DFT results

dissociation step *SiF2CH3 → *CH3 + *SiF2 on the (111) facet of Ir
functional: harmonic transition-state theory on rev-vdW-DF2
remark: this method missed its lab check on barriers
log10 k_fwd (s⁻¹) at 200 °C: 8.1
log10 k_fwd (s⁻¹) at 300 °C: 8.8
log10 k_fwd (s⁻¹) at 400 °C: 9.3
log10(k_rev/s⁻¹) at 300 °C, per site at unit coverages: 5.7

conversion of adsorbed MoO2(CH3)Cl and adsorbed hydrogen into adsorbed MoO2Cl and adsorbed CH4 on Mo(321)
functional: harmonic transition-state theory on RPBE//rev-vdW-DF2
remark: the saddle is only one stage's, and another may be higher; DFT didn't follow the whole path
log10 of the forward rate constant in site⁻¹ s⁻¹ at 200 °C and unit coverages: 0.2
log10 of the forward rate constant in site⁻¹ s⁻¹ at 300 °C and unit coverages: 2.5
log10 of the forward rate constant in site⁻¹ s⁻¹ at 400 °C and unit coverages: 4.1
log10(k_rev/s⁻¹) at 300 °C, per site at unit coverages: 1.9

the reaction CHCHC* + O* → CCHC* + OH* on Ru(0001)
functional: harmonic transition-state theory on RPBE//rev-vdW-DF2
log10 of the forward rate constant in site⁻¹ s⁻¹ at 200 °C and unit coverages: -3.9
log10 of the forward rate constant in site⁻¹ s⁻¹ at 300 °C and unit coverages: -0.9
log10 of the forward rate constant in site⁻¹ s⁻¹ at 400 °C and unit coverages: 1.3
log10(k_rev/s⁻¹) at 300 °C, per site at unit coverages: 5.6

the reaction CH3CH* → CH3* + CH* on Ru/Si-terminated CsCl-type RuSi(110)
functional: harmonic transition-state theory on rev-vdW-DF2
remark: this method missed its lab check on barriers
log10 k_fwd (s⁻¹) at 200 °C: 1.2
log10 k_fwd (s⁻¹) at 300 °C: 3.3
log10 k_fwd (s⁻¹) at 400 °C: 4.7
log10(k_rev/s⁻¹) at 300 °C, per site at unit coverages: 4.9

elementary step *CH3C → *CH2C + *H on tetragonal-phase MoSi2(110) with mixed Mo/Si termination
functional: harmonic transition-state theory on optB88-vdW//rev-vdW-DF2
remark: the same calculation in rev-vdW-DF2 missed its lab check on barriers
log10 k_fwd (s⁻¹) at 200 °C: 6.6
log10 k_fwd (s⁻¹) at 300 °C: 7.5
log10 k_fwd (s⁻¹) at 400 °C: 8.2
log10(k_rev/s⁻¹) at 300 °C, per site at unit coverages: 10.0

dissociation of adsorbed AlHCl2 into adsorbed AlCl2 and H on the Al/Sc-terminated Al3Sc(111) surface
functional: harmonic transition-state theory on rev-vdW-DF2
remark: this method missed its lab check on barriers
log10 k_fwd (s⁻¹) at 200 °C: 12.6
log10 k_fwd (s⁻¹) at 300 °C: 12.6
log10 k_fwd (s⁻¹) at 400 °C: 12.7
log10(k_rev/s⁻¹) at 300 °C, per site at unit coverages: 9.3
log10 of the reaction probability per incident gas molecule at 300 °C: 0.0

elementary step CH3CCHC* + * → CH2CCHC* + H* on Co(0001)
functional: harmonic transition-state theory on optB88-vdW//rev-vdW-DF2
remark: the same calculation in rev-vdW-DF2 missed its lab check on barriers
log10 k_fwd (s⁻¹) at 200 °C: 8.3
log10 k_fwd (s⁻¹) at 300 °C: 9.1
log10 k_fwd (s⁻¹) at 400 °C: 9.6
log10(k_rev/s⁻¹) at 300 °C, per site at unit coverages: 8.7

the reaction Rh(EtCp)(chd)* → Rh(EtCp)* + chd* on Rh(211), chd: 1,3-cyclohexadiene
functional: harmonic transition-state theory on rev-vdW-DF2
remark: this method missed its lab check on barriers; DFT didn't follow the whole path
log10 k_fwd (s⁻¹) at 200 °C: 12.4
log10 k_fwd (s⁻¹) at 300 °C: 12.6
log10 k_fwd (s⁻¹) at 400 °C: 12.8
log10(k_rev/s⁻¹) at 300 °C, per site at unit coverages: -2.5
log10 of the reaction probability per incident gas molecule at 300 °C: 0.0

dissociation of adsorbed RhF5 into adsorbed RhF4 and F on the Al/Rh-terminated RhAl(110) surface
functional: harmonic transition-state theory on rev-vdW-DF2
remark: this method missed its lab check on barriers
log10 k_fwd (s⁻¹) at 200 °C: 12.4
log10 k_fwd (s⁻¹) at 300 °C: 12.4
log10 k_fwd (s⁻¹) at 400 °C: 12.4
log10(k_rev/s⁻¹) at 300 °C, per site at unit coverages: -1.5

elementary step CH3NHCH2CH2* + * → CH3NHCH2CH* + H* on Ni(111)
functional: harmonic transition-state theory on rev-vdW-DF2
remark: this method missed its lab check on barriers
log10 k_fwd (s⁻¹) at 200 °C: 9.4
log10 k_fwd (s⁻¹) at 300 °C: 10.0
log10 k_fwd (s⁻¹) at 400 °C: 10.5
log10(k_rev/s⁻¹) at 300 °C, per site at unit coverages: 7.6

the reaction Ni(CO)4* → Ni(CO)3* + CO* on Al/Ni-terminated NiAl(110) precovered with 4.3 C2H5 per nm², 0.94 nm² cell
functional: harmonic transition-state theory on r2SCAN+rVV10//rev-vdW-DF2
remark: the same calculation in rev-vdW-DF2 missed its lab check on clean surfaces' barriers; the layer rearranges into a higher form than its reference, and a lower one may exist; may be too fast, as any rise to the separated fragments isn't counted
log10 k_fwd (s⁻¹) at 200 °C: 7.3
log10 k_fwd (s⁻¹) at 300 °C: 7.8
log10 k_fwd (s⁻¹) at 400 °C: 8.2
log10 of the probability of reaction per impinging gas molecule at 300 °C, provided the layer does not block it: -3.6

elementary step *Ti(NH)Br3 → *Ti(HBr)NBr2 on the N/Ti-terminated (100) surface of TiN
functional: harmonic transition-state theory on RPBE//rev-vdW-DF2
log10 k_fwd (s⁻¹) at 200 °C: -8.7
log10 k_fwd (s⁻¹) at 300 °C: -4.8
log10 k_fwd (s⁻¹) at 400 °C: -2.0

the reaction SiH3SiH2SiH2* → SiH2SiH2* + SiH3* on Ni/Si-terminated NiSi(111)
functional: harmonic transition-state theory on rev-vdW-DF2
remark: this method missed its lab check on barriers
log10 k_fwd (s⁻¹) at 200 °C: 6.1
log10 k_fwd (s⁻¹) at 300 °C: 7.1
log10 k_fwd (s⁻¹) at 400 °C: 7.7
log10(k_rev/s⁻¹) at 300 °C, per site at unit coverages: -2.8

dissociation of adsorbed CH3N(CH2)CH2CH2N(CH3)CH3 into adsorbed CH3N(CH)CH2CH2N(CH3)CH3 and H on the Al/Co-terminated CoAl(110) surface
functional: harmonic transition-state theory on RPBE//rev-vdW-DF2
log10 k_fwd (s⁻¹) at 200 °C: 11.0
log10 k_fwd (s⁻¹) at 300 °C: 11.4
log10 k_fwd (s⁻¹) at 400 °C: 11.7
log10(k_rev/s⁻¹) at 300 °C, per site at unit coverages: 4.4

CH3NH(ad) → CH3N(ad) + H(ad) on β-Mo2N(001) (Mo/N-terminated)
functional: harmonic transition-state theory on optB88-vdW//rev-vdW-DF2
remark: the same calculation in rev-vdW-DF2 missed its lab check on barriers
log10 k_fwd (s⁻¹) at 200 °C: 2.0
log10 k_fwd (s⁻¹) at 300 °C: 4.0
log10 k_fwd (s⁻¹) at 400 °C: 5.3
log10(k_rev/s⁻¹) at 300 °C, per site at unit coverages: -0.1

the reaction CH3CC* → CH2CC* + H* on Si-terminated NiSi2(111)
functional: harmonic transition-state theory on RPBE//rev-vdW-DF2
log10 k_fwd (s⁻¹) at 200 °C: -1.0
log10 k_fwd (s⁻¹) at 300 °C: 1.3
log10 k_fwd (s⁻¹) at 400 °C: 2.9
log10(k_rev/s⁻¹) at 300 °C, per site at unit coverages: 3.5